{"formula": "Ti3C", "sg": "Immm, #71", "xc": "r2SCAN meta-GGA", "resistivity at 300 K of a square wire 8 nm wide in r2SCAN, with any correction for spin-orbit coupling [μΩ cm]": 46.7, "Drude lifetime of the electrons at 300 K in r2SCAN, with any correction for spin-orbit coupling [fs]": 6.7, "phonon-limited resistivity at 77 K by Ziman's formula in r2SCAN, with any correction for spin-orbit coupling [μΩ cm]": 7.79, "plasma energy in r2SCAN, with any correction for spin-orbit coupling [eV]": 3.50, "rise of the phonon-limited resistivity with temperature at 300 K in r2SCAN, with any correction for spin-orbit coupling [% per K]": 0.386, "ratio of the highest to the lowest resistivity by direction in r2SCAN, with any correction for spin-orbit coupling": 2.26}
{"formula": "B2 ScAl", "sg": "Pm-3m, #221", "xc": "r2SCAN meta-GGA", "resistivity at 300 K of a square wire 8 nm wide in r2SCAN, with any correction for spin-orbit coupling [μΩ cm]": 38.2, "Drude lifetime of the electrons at 300 K in r2SCAN, with any correction for spin-orbit coupling [fs]": 25.0, "phonon-limited resistivity at 77 K by Ziman's formula [μΩ cm]": 1.93, "plasma energy in r2SCAN, with any correction for spin-orbit coupling [eV]": 3.66, "rise of the phonon-limited resistivity with temperature at 300 K in r2SCAN, with any correction for spin-orbit coupling [% per K]": 0.376, "ratio of the highest to the lowest resistivity by direction in r2SCAN, with any correction for spin-orbit coupling": 1.00}
{"formula": "Ti3GeC", "sg": "Cmcm", "xc": "r2SCAN meta-GGA", "resistivity at 300 K of a square wire 8 nm wide in r2SCAN, with any correction for spin-orbit coupling [μΩ cm]": 23.0, "Drude lifetime of the electrons at 300 K in r2SCAN, with any correction for spin-orbit coupling [fs]": 11.5, "phonon-limited resistivity at 77 K by Ziman's formula in r2SCAN, with any correction for spin-orbit coupling [μΩ cm]": 2.68, "plasma energy in r2SCAN [eV]": 3.80, "rise of the phonon-limited resistivity with temperature at 300 K in r2SCAN, with any correction for spin-orbit coupling [% per K]": 0.413, "ratio of the highest to the lowest resistivity by direction in r2SCAN, with any correction for spin-orbit coupling": 3.34}
{"formula": "Ti8C4N", "sg": "R-3m", "xc": "r2SCAN meta-GGA", "resistivity at 300 K of a square wire 8 nm wide in r2SCAN, with any correction for spin-orbit coupling [μΩ cm]": 55.6, "Drude lifetime of the electrons at 300 K in r2SCAN, with any correction for spin-orbit coupling [fs]": 22.0, "phonon-limited resistivity at 77 K by Ziman's formula [μΩ cm]": 2.06, "plasma energy in r2SCAN, with any correction for spin-orbit coupling [eV]": 2.38, "rise of the phonon-limited resistivity with temperature at 300 K in r2SCAN, with any correction for spin-orbit coupling [% per K]": 0.478, "ratio of the highest to the lowest resistivity by direction in r2SCAN, with any correction for spin-orbit coupling": 2.13}
{"formula": "Zr2ZnAs", "sg": "P21/m", "xc": "r2SCAN meta-GGA", "resistivity at 300 K of a square wire 8 nm wide in r2SCAN, with any correction for spin-orbit coupling [μΩ cm]": 23.3, "Drude lifetime of the electrons at 300 K in r2SCAN, with any correction for spin-orbit coupling [fs]": 14.2, "phonon-limited resistivity at 77 K by Ziman's formula in r2SCAN, with any correction for spin-orbit coupling [μΩ cm]": 3.86, "plasma energy in r2SCAN, with any correction for spin-orbit coupling [eV]": 3.57, "rise of the phonon-limited resistivity with temperature at 300 K in r2SCAN, with any correction for spin-orbit coupling [% per K]": 0.366, "ratio of the highest to the lowest resistivity by direction": 3.89}
{"formula": "Sc2Cu3Si", "sg": "P63/mmc, #194", "xc": "r2SCAN meta-GGA", "resistivity at 300 K of a square wire 8 nm wide in r2SCAN, with any correction for spin-orbit coupling [μΩ cm]": 45.9, "Drude lifetime of the electrons at 300 K in r2SCAN, with any correction for spin-orbit coupling [fs]": 15.4, "phonon-limited resistivity at 77 K by Ziman's formula [μΩ cm]": 4.38, "plasma energy in r2SCAN, with any correction for spin-orbit coupling [eV]": 2.99, "rise of the phonon-limited resistivity with temperature at 300 K in r2SCAN, with any correction for spin-orbit coupling [% per K]": 0.376, "ratio of the highest to the lowest resistivity by direction in r2SCAN, with any correction for spin-orbit coupling": 1.25}
{"formula": "Ni2AlGe3", "sg": "C2221", "xc": "r2SCAN meta-GGA", "resistivity at 300 K of a square wire 8 nm wide in r2SCAN, with any correction for spin-orbit coupling [μΩ cm]": 29.5, "Drude lifetime of the electrons at 300 K in r2SCAN, with any correction for spin-orbit coupling [fs]": 20.1, "phonon-limited resistivity at 77 K by Ziman's formula in r2SCAN, with any correction for spin-orbit coupling [μΩ cm]": 1.80, "plasma energy in r2SCAN, with any correction for spin-orbit coupling [eV]": 4.28, "rise of the phonon-limited resistivity with temperature at 300 K in r2SCAN, with any correction for spin-orbit coupling [% per K]": 0.372, "ratio of the highest to the lowest resistivity by direction in r2SCAN, with any correction for spin-orbit coupling": 3.50}
{"formula": "Tc3Al2", "sg": "P4/nmm, #129", "xc": "r2SCAN meta-GGA", "resistivity at 300 K of a square wire 8 nm wide in r2SCAN, with any correction for spin-orbit coupling [μΩ cm]": 28.0, "Drude lifetime of the electrons at 300 K in r2SCAN, with any correction for spin-orbit coupling [fs]": 16.9, "phonon-limited resistivity at 77 K by Ziman's formula in r2SCAN, with any correction for spin-orbit coupling [μΩ cm]": 2.41, "plasma energy in r2SCAN [eV]": 3.61, "rise of the phonon-limited resistivity with temperature at 300 K in r2SCAN, with any correction for spin-orbit coupling [% per K]": 0.388, "ratio of the highest to the lowest resistivity by direction in r2SCAN, with any correction for spin-orbit coupling": 8.09}